Relaxed structures from a DFT study of the gas-phase ligand exchange Pt(CH3)3Cp + Zn(C2H5)2 → Pt(C2H5)(CH3)2Cp + Zn(C2H5)(CH3)

They can include metastable forms and fragments. Learned potentials proposed many of the starting structures.

A free molecule (9 C, 16 H and 1 Pt atoms, singlet), relaxed in ωB97X-D3(BJ):
26
pbc="F F F"
Pt 0.345 -0.028 0.134
C -0.493 0.139 -1.731
H -0.321 1.18 -2.055
H 0.043 -0.508 -2.441
C -1.982 -0.189 -1.737
H -2.552 0.482 -1.075
H -2.404 -0.089 -2.753
H -2.167 -1.221 -1.401
C 2.127 -0.114 -0.874
H 2.153 -0.943 -1.595
H 2.943 -0.257 -0.149
H 2.293 0.829 -1.418
C 0.262 -2.053 -0.141
H 1.123 -2.53 0.353
H -0.667 -2.438 0.31
H 0.275 -2.328 -1.205
C -1.217 0.522 1.757
H -2.225 0.11 1.774
C -0.07 -0.012 2.432
H -0.046 -0.934 3.014
C 1.033 0.845 2.193
H 2.046 0.707 2.57
C 0.577 1.932 1.368
H 1.178 2.773 1.025
C -0.808 1.736 1.121
H -1.446 2.387 0.524

An intermediate (12 C, 24 H, 1 Pt and 1 Zn atoms, singlet), relaxed in ωB97X-D3(BJ):
38
pbc="F F F"
Pt -0.319 -0.637 0.331
C 1.706 -0.794 0.147
H 1.964 -1.47 -0.682
H 2.128 -1.204 1.074
H 2.145 0.2 -0.026
C -0.244 -2.615 0.941
H -1.26 -2.947 1.219
H 0.115 -3.266 0.128
H 0.406 -2.768 1.814
C -0.585 1.535 -0.281
H -1.167 1.875 -1.168
H -1.248 1.754 0.567
H 0.279 2.209 -0.176
C -0.128 2.157 2.977
H 0.072 3.218 3.14
C 0.739 1.242 2.474
H 1.771 1.43 2.169
C 0.062 -0.073 2.35
H 0.612 -0.914 2.793
C -1.285 0.174 2.939
H -2.044 -0.601 3.079
C -1.402 1.49 3.26
H -2.286 1.979 3.676
Zn 0.207 0.291 -1.894
C 1.277 0.63 -3.498
H 0.788 1.421 -4.093
H 1.265 -0.272 -4.135
C 2.727 1.033 -3.189
H 3.312 1.227 -4.105
H 2.776 1.949 -2.576
H 3.26 0.247 -2.628
C -1.403 -1.328 -1.407
H -1.226 -2.393 -1.595
H -1.554 -0.858 -2.401
C -2.618 -1.049 -0.52
H -2.363 -0.647 0.515
H -3.199 -1.954 -0.292
H -3.279 -0.27 -0.925
